Computed values

Calculations on Ru6Nb3TaCa2 [I4mm] with AM05 (remark: doubtful: it includes the strain energy of another functional's geometry) yield an energy of mixing from CaNb2Ru3 and CaTa2Ru3 in the P4/mmm structure of 0.641 meV/atom.